DFT results

Q: What does PBEsol on HSE06 geometries give for the N(i) defect in quartz (SiO2) [P3221] (charge 0, spin 1/2, about C1 symmetry, nucleus: O with 1 N at 1.31 Å, part of the defect and with the most spin)?
A: The ¹⁷O isotropic hyperfine coupling constant is -18.9 MHz, the anisotropic part b of the ¹⁷O hyperfine interaction (A∥ = a_iso + 2b) is -89.6 MHz, the ¹⁷O CQ is 14.2 MHz and the Voronoi spin population of the atom is 0.532 electrons.

Task: estimate the PBEsol on HSE06 geometries result for N on O's site next to N on O's site in monoclinic HfO2 [P21/c] (charge -1, spin 1/2, on the O site with 4 Hf at a mean 2.20 Å and the O site with 4 Hf at a mean 2.20 Å, about Ci symmetry, nucleus: O with 3 Hf at 2.04 to 2.15 Å, 2.97 Å from the atom with the most spin, mean of 2 alike) (remark: this charge is never the stable one).
Answer: ¹⁷O isotropic hyperfine coupling constant -1.73 MHz, anisotropic part b of the ¹⁷O hyperfine interaction (A∥ = a_iso + 2b) -2.52 MHz, ¹⁷O CQ -0.57 MHz and Voronoi spin population of the atom 0.017 electrons

Q: What does PBEsol on HSE06 geometries give for the Sn(Al) defect in sapphire (Al2O3) (charge 0, spin 1/2, about C3 symmetry, nucleus: O with 4 Al at 1.86 to 2.01 Å, 3.2 Å from the atom with the most spin, mean of 3 alike) (remark: this charge is never the stable one)?
A: The ¹⁷O isotropic hyperfine coupling constant is -7.61 MHz, the anisotropic part b of the ¹⁷O hyperfine interaction (A∥ = a_iso + 2b) is -0.89 MHz, the ¹⁷O CQ is 2.02 MHz and the Voronoi spin population of the atom is 0.012 electrons.

Q: What does r2SCAN on HSE06 geometries give for the Mg(Zn)–V(Zn) complex in ZnGaInO4 [P2/m] (Ga and Zn ordered in rows, charge -1, spin 1/2, about C1 symmetry, nucleus: O with 2 Ga at 1.87 to 2.15 Å and 2 Zn at 2.00 to 2.03 Å, 2.53 Å from the atom with the most spin) (remark: this charge is never the stable one; in a test radical the isotropic part was over 25% off the all-electron value)?
A: The ¹⁷O isotropic hyperfine coupling constant is -10.9 MHz and the anisotropic part b of the ¹⁷O hyperfine interaction (A∥ = a_iso + 2b) is -14.9 MHz.